DFT results

Crystal, Space group, Method, Result
Al2In2Ba, I4/mmm, DFT (r2SCAN), abs(CQ) for In 210 MHz; highest-frequency In NQR line 35.0 MHz; aluminum electric field gradient (Vzz) -1.02 ×10²¹ V/m²; EFG asymmetry parameter η at the Al site 0.00; abs(CQ) for Al 3.60 MHz; highest-frequency Al NQR line 1.08 MHz
Al2SbO6, P42/mnm, DFT (r2SCAN), abs(CQ) for Sb 55.8 MHz; highest-frequency Sb NQR line 16.1 MHz
SrMgCdBr6, P-31c, r2SCAN+rVV10, abs(CQ) for Mg 0.101 MHz; highest-frequency Mg NQR line 0.030 MHz; cadmium electric field gradient (Vzz) 0.54 ×10²¹ V/m²; EFG asymmetry parameter η at the Cd site 0.00; bromine electric field gradient (Vzz) -16.0 ×10²¹ V/m²; EFG asymmetry parameter η at the Br site 0.31
CaHfNi2Al4, Amm2, DFT (r2SCAN), abs(CQ) for Hf 1881 MHz; highest-frequency Hf NQR line 387 MHz
MgThGd2, P4/mmm, DFT (r2SCAN), abs(CQ) for Th 206 MHz; highest-frequency Th NQR line 59.3 MHz; magnesium electric field gradient (Vzz) 0.31 ×10²¹ V/m²; EFG asymmetry parameter η at the Mg site 0.49; abs(CQ) for Mg 1.48 MHz; highest-frequency Mg NQR line 0.425 MHz
LaAsSe, I4/mmm, r2SCAN+rVV10, abs(CQ) for As 287 MHz; highest-frequency As NQR line 144 MHz; selenium electric field gradient (Vzz) -2.24 ×10²¹ V/m²; EFG asymmetry parameter η at the Se site 0.00
WCoLaNaO6, P21, r2SCAN+U, abs(CQ) for La 54.0 MHz; highest-frequency La NQR line 11.6 MHz; cobalt electric field gradient (Vzz) 9.92 ×10²¹ V/m²; EFG asymmetry parameter η at the Co site 0.12; abs(CQ) for Co 101 MHz; highest-frequency Co NQR line 21.6 MHz
K3Cs3Te4Se2, P-62m, r2SCAN+rVV10, abs(CQ) for K 0.635 MHz; highest-frequency K NQR line 0.320 MHz; tellurium electric field gradient (Vzz) 87.6 ×10²¹ V/m²; EFG asymmetry parameter η at the Te site 0.00; selenium electric field gradient (Vzz) 60.7 ×10²¹ V/m²; EFG asymmetry parameter η at the Se site 0.00
Mg30CoAlO32, P4/mmm, r2SCAN+U, abs(CQ) for Al 1.95 MHz; highest-frequency Al NQR line 0.586 MHz
In2KBr3, I4/mmm, r2SCAN+rVV10, abs(CQ) for In 18.7 MHz; highest-frequency In NQR line 3.12 MHz
Bi4RhNiLa2, P-4m2, r2SCAN+rVV10, abs(CQ) for Ni 7.91 MHz; highest-frequency Ni NQR line 3.95 MHz; rhodium electric field gradient (Vzz) 2.26 ×10²¹ V/m²; EFG asymmetry parameter η at the Rh site 0.00
Hf2VPd, P4/mmm, DFT (r2SCAN), abs(CQ) for V 4.86 MHz; highest-frequency V NQR line 1.04 MHz; palladium electric field gradient (Vzz) -10.1 ×10²¹ V/m²; EFG asymmetry parameter η at the Pd site 0.08; abs(CQ) for Pd 162 MHz; highest-frequency Pd NQR line 48.5 MHz
GaNi2LaP, P4/nmm, DFT (r2SCAN), abs(CQ) for Ga 13.9 MHz; highest-frequency Ga NQR line 6.94 MHz; phosphorus electric field gradient (Vzz) 1.09 ×10²¹ V/m²; EFG asymmetry parameter η at the P site 0.00
PtPdBaO6, P312, DFT (r2SCAN), abs(CQ) for O 6.35 MHz; highest-frequency O NQR line 1.81 MHz
Al2MnNb6, P-62m, DFT (r2SCAN), abs(CQ) for Al 8.40 MHz; highest-frequency Al NQR line 2.52 MHz
PdTiZr2, P4/mmm, DFT (r2SCAN), abs(CQ) for Ti 27.9 MHz; highest-frequency Ti NQR line 5.99 MHz; palladium electric field gradient (Vzz) -9.55 ×10²¹ V/m²; EFG asymmetry parameter η at the Pd site 0.00; abs(CQ) for Pd 152 MHz; highest-frequency Pd NQR line 45.7 MHz